Calculated properties

## bare (0001)-oriented ruthenium surface, C atom (in C14H17Ru; bonded to H, 2 C and Ru; one of 5 alike) of the adsorbed product of the step Ru(EtCp)2 → C14H17Ru* + H* (Ru(EtCp)2 dissociates at a C-H bond of an ethyl's CH3), adsorbate coverage of 0.99 per nm²
r2SCAN ΔSCF on r2SCAN+rVV10 geometries results
remark: not checked against measurements; the product may have lower forms
initial-state part of the C 1s shift (relative to C bonded to H, 2 C and Ru in gaseous Ru(EtCp)2, 1.43, 1.43 and 2.18 Å from its heavy neighbours, after adding the adsorbate-free surface's work function): 2.25 eV

## α-aluminium oxide, N_{O}-C_{O} pair, charge -1, atom: C with 1 N at 1.85 Å and 4 Al at 1.90 to 2.08 Å, part of the defect
r2SCAN ΔSCF results
remark: such values missed their lab check
initial-state C 1s binding-energy shift with respect to the C_Al defect with charge +1: -10.04 eV

## nitrided SiO2 layer on the basal faces of 4H-SiC, C atom (bonded to 4 Si at 1.74 to 1.85 Å; 2.2 Å from the defect's centre; 1.8 Å into the 4H-SiC from the interface at the Si face (0001) of 4H-SiC) at a C dangling bond (backed by three Si, a C adatom over a second-layer C) (charge 0; spin moment 1 μB; 0.4 Å into the amorphous SiO2 from the interface at the Si face (0001) of 4H-SiC) in a stack
PBEsol ΔSCF on HSE06 geometries results
remark: atoms' shifts narrowly missed their lab check; one small model of the interface
initial-state component of the C 1s CLS vs. the same atom in the defect-free cell: 0.43 eV
C 1s chemical shift due to final-state effects, relative to the same atom in the defect-free system: -0.13 eV

## bare (111)-oriented copper surface, C atom (in C4H13AlN; bonded to 3 H and C) of reacted AlH3(NEtMe2) (split into C4H13AlN (on Cu) and H (on Cu)), adsorbate coverage of 1.14 per nm²
r2SCAN ΔSCF on r2SCAN+rVV10 geometries results
remark: not checked against measurements; other products may be lower
initial-state part of the C 1s shift (relative to C bonded to 3 H and C in gaseous AlH3(NEtMe2), after adding the adsorbate-free surface's work function): 1.13 eV

## Mo(110)-(2×1) with 0.5 ML of O in threefold hollow sites, C atom (bonded to 3 H and C) of intact adsorbed EtOH, adsorbate coverage of 0.89 per nm²
r2SCAN ΔSCF on r2SCAN+rVV10 geometries results
remark: not checked against measurements
initial-state part of the C 1s shift (relative to C bonded to 3 H and C in gaseous EtOH, after adding the adsorbate-free surface's work function): 1.67 eV

## Ge(100)-p(2×2) (clean, buckled dimers), C atom (in C5MoO5; bonded to O and Mo; one of 5 alike) of reacted Mo(CO)6 (split into C5MoO5 (on Ge) and CO (on Ge)), adsorbate coverage of 0.78 per nm²
r2SCAN ΔSCF on r2SCAN+rVV10 geometries results
remark: not checked against measurements; other products may be lower
initial-state part of the C 1s shift (relative to C bonded to O and Mo in gaseous hexacarbonylmolybdenum): -0.05 eV

## bare TiN(100) surface, C atom (in C8H10O2Ru; bonded to 3 C and Ru; one of 2 alike) of the adsorbed product of the step Ru(dmbd)(CO)3 → Ru(dmbd)(CO)2* + CO* (dmbd = 2,3-dimethylbutadiene), adsorbate coverage of 0.86 per nm²
r2SCAN ΔSCF on r2SCAN+rVV10 geometries results
remark: not checked against measurements; the product may have lower forms
initial-state part of the C 1s shift (relative to C bonded to 3 C and Ru in gaseous Ru(dmbd)(CO)3, after adding the adsorbate-free surface's work function): -1.53 eV

## bare (111)-oriented rhodium surface, C atom (bonded to H, 2 C and Mg; one of 5 alike) of intact adsorbed MgCp2, adsorbate coverage of 1.01 per nm²
r2SCAN ΔSCF on r2SCAN+rVV10 geometries results
remark: not checked against measurements; partly dissociated, with a bond stretched by over 18%; at best metastable, as a reacted form is lower
initial-state part of the C 1s shift (relative to C bonded to H, 2 C and Mg in gaseous MgCp2, after adding the adsorbate-free surface's work function): 1.69 eV

## bare (111)-oriented iridium surface, C atom (in C6H18HfN3; bonded to 3 H and N; C-N 1.45 Å) of the adsorbed product of the step Hf(NMe2)4 → Hf(NMe2)3* + NMe2*, adsorbate coverage of 0.98 per nm²
r2SCAN ΔSCF on r2SCAN+rVV10 geometries results
remark: not checked against measurements; the product may have lower forms
initial-state contribution to the C 1s core-level shift relative to C bonded to 3 H and N in gas-phase Hf(NMe2)4, with the work function of the adsorbate-free surface added: 1.82 eV

## Si(100)-p(2×2) (clean, buckled dimers), C atom (in C5H7O; bonded to O and 2 C) of reacted acetylacetone (enol) (split into C5H7O (on Si) and OH (on Si)), adsorbate coverage of 0.85 per nm²
r2SCAN ΔSCF on r2SCAN+rVV10 geometries results
remark: not checked against measurements; other products may be lower
initial-state part of the C 1s shift (relative to C bonded to O and 2 C in gaseous Hacac, 1.25, 1.43 and 1.50 Å from its heavy neighbours): 2.25 eV

## monoclinic ZrO2 (space group P21/c), C on O's site next to a vacancy of O, charge -2, on the O site with 4 Zr at 2.15 to 2.27 Å, atom: C with 4 Zr at 2.11 to 2.18 Å and 2 O at 2.64 to 2.73 Å, part of the defect
r2SCAN ΔSCF results
remark: such values missed their lab check
C 1s BE shift due to initial-state effects, relative to the C_i defect at q = +4: -10.24 eV

## wurtzite AlN (space group P63mc), interstitial C, charge +4, atom: C with 3 N at 1.38 Å and 3 Al at 2.20 Å, part of the defect
r2SCAN ΔSCF results
remark: such values missed their lab check
initial-state C 1s binding-energy shift with respect to the C_N defect with charge -1: 10.87 eV